First-principles data

At the HSE level, a vacancy of In next to a vacancy of O in InGaZnO4 (P2/m) (with its cations ordered, on the In site with 6 O neighbours at a mean 2.19 Å and the O site with 3 In + 1 Zn neighbours at a mean 2.12 Å, net spin 1 μB at charge +2 and 2 μB at charge +1, in a metastable form at charge +2) (remark: may be a broken-symmetry spin state; one charge is never the lowest (negative U); one charge would lose its carrier to a band) shows a mass-weighted displacement ΔQ between the charge states (+2/+1) of 2.60 amu^½ Å and a largest displacement of an atom between the charge states (+2/+1) of 0.13 Å.
At the r²SCAN+rVV10 level, Sn(NMe2)4 adsorbed on bare W(110) (not dissociated, surface concentration 0.88E14 cm-2) (remark: at best metastable, as a reacted form is lower in r2SCAN+rVV10) shows a deformation energy of the surface of 0.48 eV, a deformation energy of the adsorbate of 2.32 eV, an interaction energy of the deformed adsorbate and surface of -6.50 eV and a nonlocal dispersion term of the adsorption energy of -1.36 eV.
According to B2GP-PLYP-D3(BJ)//ωB97X-D3(BJ), gaseous HfCpH (name: (cyclopentadienyl)hydridohafnium) (remark: not checked against measurements; a ground state's spin is unsure; a structure keeps a stray imaginary mode; spin-contaminated) has a vertical electron affinity of 0.26 eV and an adiabatic electron affinity of 0.31 eV.
At the PBEsol ΔSCF on r²SCAN geometries level, a complex of a Si substitutional on Al and interstitial H in alpha-aluminum oxide (#167) (charge 0, atom: O with 3 Al at 1.74 to 1.82 Å and 1 O at 2.27 Å, 1.8 Å from the defect) (remark: such values missed their lab check) shows a core-level O 1s binding-energy shift (relative to the perfect crystal) of -1.66 eV.
According to rev-vdW-DF2, the dissociation of adsorbed MoHCl4 into adsorbed MoCl4 and H on Mo(110) (remark: this method missed its lab check; the saddle is mainly another motion than the bond's breaking) has an activation barrier from the adsorbed reactant of 0.39 eV.
According to r²SCAN+rVV10, wurtzite-type Al0.75Sc0.25N with lanthanum substituted on 16.7% of the cation sites ((0001) epitaxial film, biaxial strain of 0%, alloy modelled by one Al28Sc12La8N48 SQS, spatially uniform P reversal passing through hexagonal BN-like layers) has a volume per cation site (at the transition state) of 24.30 Å³, a c/a ratio (at the transition state) of 1.475 and a calculated band gap (at the transition state) of 1.9 eV.
According to ωB97M-V/SMD//B3LYP-D4, the aqueous Si(GeH3)(OH)2-GeH3 + H2F3⁻ reaction (Si–Ge cleavage, SiGe cluster model) (extra explicit waters: 3, etchant: 1 M, mechanism: associative) (remark: this method missed its lab check) has an electronic energy of the reactant complex relative to the separated reactants of -54.1 kJ/mol, an electronic energy of the first transition state relative to the separated reactants (Si-F forms and H transfer) of -17.4 kJ/mol, an electronic energy of the first intermediate relative to the separated reactants (adduct) of -59.6 kJ/mol, an electronic energy of the second transition state relative to the separated reactants (2 H transfers) of -23.9 kJ/mol, an electronic energy of the second intermediate relative to the separated reactants (adduct) of -41.0 kJ/mol and an electronic energy of the third transition state relative to the separated reactants (Si-Ge breaks) of -29.6 kJ/mol.
According to a collision-limit estimate on ωB97M(2)//PBE0-D3(BJ), the gas-phase reaction Sr(NEtMe)2 → Sr(NEtMe) + NEtMe (remark: not checked against measurements) has a log10 of an upper bound on the high-pressure rate constant in s⁻¹ (200 °C) of -7.8, a log10 of an upper bound on the high-pressure rate constant in s⁻¹ (300 °C) of -3.0 and a log10 of an upper bound on the high-pressure rate constant in s⁻¹ (400 °C) of 0.4.
At the r²SCAN level, a Zn atom (bonded to 4 O; 3.78 Å from the defect) at an O vacancy holding two H (charge 0; as two H on metals; the missing O was bonded to 1 In, 2 Ga and 1 Zn; nearest metals Zn at 1.9 Å, Ga at 2.0 Å, In at 2.2 Å, Ga at 3.0 Å and Ga at 3.2 Å) in amorphous InGaZnO_x (In/Ga/Zn molar ratio 1/2/1) (remark: not checked against measurements; a learned potential made the glass; includes a lasting rearrangement of the glass; with the core hole its sign may differ) shows an initial-state Zn 1s binding-energy shift (relative to its element's mean in the defect-free film) of -0.09 eV and an initial-state Zn 1s binding-energy shift (relative to the same atom without the defect) of -0.10 eV.
According to PBEsol ΔSCF on r²SCAN+rVV10 geometries, a C atom (in C3H6O2; bonded to 3 H and C) of reacted EtCOOH (turned into C4H9O2 (with CH3 from the slab, on Si)) on α-cristobalite SiO2(101) with 2.4 OSiMe3 and 2.4 OH per nm² (coverage 0.61 per nm²) (remark: not checked against measurements; one of several forms of this termination; other products may be lower) has a core-level C 1s binding-energy shift (relative to C bonded to 3 H and C in gaseous EtCOOH) of -1.83 eV.
According to GGA-PBEsol, the band of the symmetric Mo-O stretch of O bonded to Mo (one mode per cell) at the reacting site after the step O-H* + MoO2Cl2 → O-MoO2Cl* + HCl on (OH + H)/Si(100)-(2×1) with one pair on every dimer and all pairs oriented alike along the row (cell covering 1.2 square nanometres) (remark: not checked against measurements; the product may have lower forms; rough, from few k-points) has an infrared intensity (per cell, summed over both in-plane directions) of 150 km/mol.
According to r²SCAN+rVV10//rev-vdW-DF2, fluorite-type PtAl2 (Fm-3m) has a harmonic enthalpy of formation at 298 K of -0.931 eV/atom.
At the RPBE ΔSCF on r²SCAN+rVV10 geometries level, a surface Ru atom (bonded to 9 Ru, and to I of the adsorbate; 1.2 Å below the adsorbate-free surface's top heavy atom; one of 5 alike) beside reacted SiI4 (split into ISi (on O and Ru) and 3 × I (on Ru)) on (0001) face of ruthenium with 25% of its hcp hollows filled by oxygen in a 2×2 superstructure (coverage = 0.99/nm2) (remark: its lab check passed, but had no case like this; other products may be lower) shows a core-level Ru 3d5/2 binding energy (from the Fermi level, calibrated to one measured line) of 279.62 eV and a core-level Ru 3d5/2 binding-energy shift (relative to the substrate's own line) of -0.37 eV.
According to r²SCAN+rVV10, the tetragonal polymorph of Hf0.5Zr0.5O2 (P42/nmc) (epitaxially strained to the (001) plane of the polar phase at -3% biaxial strain, in its own lowest-energy orientation, single Hf16Zr16O64 SQS) (remark: not checked against measurements) has a shortest edge of the pseudocubic cell of 4.889 Å, a middle edge of the pseudocubic cell of 5.093 Å and a longest edge of the pseudocubic cell of 5.235 Å.
At the r²SCAN level, a Ga atom (bonded to 5 O; 3.60 Å from the defect) at interstitial H (charge -1; as H on metal; nearest metals In at 1.8 Å, In at 2.1 Å, Zn at 2.2 Å, Zn at 2.8 Å and Ga at 3.0 Å) in amorphous InGaZnO_x (In/Ga/Zn molar ratio 4/1/1) (remark: such values missed their lab check; a learned potential made the glass; the structure isn't a minimum in HSE06; usually not the lowest form at this charge) shows a quadrupole coupling C_Q of ⁷¹Ga of -11.4 MHz and a field-gradient asymmetry η of 0.75.
At the B2GP-PLYP-D3(BJ)//ωB97X-D3(BJ) level, dissociative electron capture by Mg(OH)2 in the gas phase giving Mg(OH) + OH⁻ (remark: not checked against measurements) shows a thermochemical threshold energy at 0 K of 2.89 eV.